Calculated properties

PET-OMat-S (machine-learned potential) gives Al$_{8}$Bi$_{3}$P$_{5}$ [Amm2, orthorhombic] a shear modulus (Hill average) of 32.27 GPa, a Young's modulus (Hill average) of 82.15 GPa, a Poisson's ratio (Hill average) of 0.273, a longitudinal speed of sound in a polycrystal of 4.981 km/s, a transverse speed of sound in a polycrystal of 2.784 km/s and an elastic Debye temperature of 316.1 K.
MS-B86bl predicts that B$_{5}$GaP$_{6}$ [P3m1, trigonal] (-3% (10$\bar{1}$0) biaxial strain) has a density of states within about 0.4 eV of the Fermi level of 0.067 states/eV per atom.
DFT (r2SCAN) predicts that As4N6O [Pnnm] (on the lattice of P4N6O) has a hole mass (harmonic mean over directions) of 1.811 m_e.
DFT (r2SCAN) predicts that pyrochlore-type O$_{7}$Sc$_{2}$Si$_{2}$ ([001]–[110] shear strain: +2.25%) has a mean distance to the nearest neighbour of 1.838 Å, a shortest distance from O to its first shell of neighbours of 1.761 Å and a longest distance from O to its first shell of neighbours of 2.020 Å.
hybrid DFT (HSE06) predicts that FeNbNi$_{2}$ [P4/mmm, tetragonal] has a theoretical band gap of 0.00 eV.
BEEF-vdW predicts that CsRbH2Cl4 [I422] (remark: doubtful: it includes the strain energy of another functional's geometry) has an energy of formation of -1.36 eV per atom.
DFT (LDA) gives CBr3F [Pnma] (at 6 GPa) a hole mass (harmonic mean over directions) of 1.108 m_e.
DFT (LDA) gives Fe3GaTl2 [P4/mmm] a bulk modulus of 111 GPa.
MACE-MPA-0 (machine-learned potential) gives AlVW [P3m1, trigonal] a shear modulus (Hill average) of 77.41 GPa, a Young's modulus (Hill average) of 207.7 GPa, an elastic constant C11 of 347.5 GPa, an elastic constant C12 of 159.6 GPa, an elastic constant C13 of 141.9 GPa and an elastic constant C33 of 379.4 GPa.
hybrid DFT (HSE06) gives Cs$_{2}$I$_{5}$Sc [P4/mmm, tetragonal] (ε_[001] = -1.5%, uniaxial) (remark: doubtful) a hole mass (harmonic mean over directions) of 0.935 m_e.
DFT (PBEsol) predicts that Ni$_{2}$PtSc$_{4}$Sn [R$\bar{3}$m, rhombohedral] has an elastic constant C33 of 177.3 GPa, an elastic constant C44 of 30.99 GPa, a Poisson's ratio (Hill average) of 0.371, a longitudinal speed of sound in a polycrystal of 4.657 km/s, a transverse speed of sound in a polycrystal of 2.110 km/s and an elastic Debye temperature of 273.1 K.
DFT (PBEsol) gives Mn3Fe4Co [P2/m] (at 10 GPa) a volume of 10.3 Å³ per atom.
DFT (PBEsol) predicts that Co4Al3Si [P4/mmm] has an energy of formation of -0.64 eV per atom.
r²SCAN+D3(BJ) predicts that Br$_{3}$Pr [Cmcm, orthorhombic] has a net moment of 0.50 μB per atom.
r²SCAN+D3(BJ) gives S$_{2}$SeTeW$_{2}$ [P3m1, trigonal] (-3% (0001) biaxial strain, out-of-plane dimension fixed) an energy relative to the unstrained cell of 31.44 meV/atom and a mean in-plane stress, positive in tension of -8.769 GPa.
DFT (PBEsol) gives CaO$_{8}$P$_{2}$Pb [C2/c, monoclinic] an onset of strong absorption (10 per μm) of 2.536 eV, a reflectance at 589 nm of 15.05 %, an extinction coefficient at 589 nm of 0.110, a refractive index at 193 nm of 1.877 and an extinction coefficient at 193 nm of 0.109.
DFT (PBEsol) gives Ni$_{2}$V [I4/mmm, tetragonal] a lowest optical phonon at the zone centre (negative if imaginary) of 215.5 cm⁻¹.
PBEsol+DMFT gives KCuF6 [R-3] a theoretical band gap of 2.59 eV.
PBE0 gives Al$_{2}$Se$_{3}$ [Pna2$_{1}$, orthorhombic] (pressure: 1.5 GPa) a theoretical smallest direct gap of 2.620 eV. In experiments on Al2Se3 (defect wurtzite, P63mc) at ambient pressure, the band gap is 3.1 eV (300 K).
DFT (PBEsol) predicts that Ag$_{2}$S$_{2}$TeTi [Cmc2$_{1}$, orthorhombic] has a mean electron mass of 1.21 electron masses.
rVV10 gives UBiTe [P4/nmm] (+3% biaxial strain in the (001) plane, other dimensions held) a density of states within about 0.2 eV of the Fermi level of 1.484 states/eV per atom, a spin polarisation near the Fermi level of 85.79 %, a largest spin moment on one atom of 2.630 μB, an energy relative to the unstrained cell of 24.73 meV/atom and a mean in-plane stress, positive in tension of 3.859 GPa.
DFT (r2SCAN) gives Cu$_{2}$GeHgS$_{2}$Te$_{2}$ [C2, monoclinic] a density of 6.221 g/cm³, a mean distance to the nearest neighbour of 2.407 Å, a lattice constant a of 12.53 Å, a lattice constant b of 5.841 Å, a lattice constant c of 5.849 Å and a β of the conventional cell of 116.2 °.
PET-OMat-S (machine-learned potential) gives Co$_{3}$Cu$_{4}$Pt [P2/m, monoclinic] a shear modulus (Hill average) of 66.84 GPa, a Young's modulus (Hill average) of 176.6 GPa, a Poisson's ratio (Hill average) of 0.321, a longitudinal speed of sound in a polycrystal of 4.851 km/s, a transverse speed of sound in a polycrystal of 2.491 km/s and an elastic Debye temperature of 362.2 K.
DFT (r2SCAN) gives Br$_{5}$In$_{2}$K$_{3}$ [I4/mmm, tetragonal] a volume of 36.2 Å³ per atom.
PET-OMat-S (machine-learned potential) predicts that As$_{3}$H$_{4}$MnNS$_{6}$ [R3, rhombohedral] (+2.25% (0001) biaxial strain) has an energy relative to the unstrained cell of 3.117 meV/atom and a mean in-plane stress, positive in tension of 1.126 GPa.
optB86b-vdW predicts that Al$_{2}$Ge$_{3}$ [Fmmm, orthorhombic] has an energy of formation of 0.16 eV per atom.
r²SCAN+rVV10 gives alpha-GeSe [Pnma] (+1.5% uniaxial strain along [010], other dimensions held) a mean electron mass of 0.26 electron masses.
MACE-MPA-0 (machine-learned potential) predicts that Hf8CoPd3 [P4/mmm] has a shear modulus (Hill average) of 53.37 GPa, a Young's modulus (Hill average) of 141.7 GPa, an elastic constant C11 of 215.4 GPa, an elastic constant C12 of 78.01 GPa, an elastic constant C13 of 118.5 GPa and an elastic constant C33 of 173.4 GPa.
DFT (PBEsol) gives LaO$_{2}$ [Fm$\bar{3}$m, cubic] (remark: doubtful: a missing or small moment may come from starting with too little spin, or none) a theoretical band gap of 0.00 eV.
r²SCAN+SOC gives Ru$_{5}$Ti$_{2}$ [R$\bar{3}$m, rhombohedral] a density of states within about 0.2 eV of the Fermi level of 1.020 states/eV per atom.
PBEsol+DMFT gives Fe$_{3}$Ir$_{8}$ [C2/m, monoclinic] ([001]–[010] shear strain: +1.12%) a theoretical band gap of 0.00 eV.
B3PW91 gives B$_{3}$N$_{4}$Sc [P$\bar{4}$3m, cubic] (chemically ordered, P$\bar{4}$2m) an onset of strong absorption (10 per μm) of 5.322 eV, a reflectance at 589 nm of 16.21 %, a refractive index at 589 nm of 2.348, an extinction coefficient at 589 nm of 0.000 and a refractive index at 193 nm of 3.350.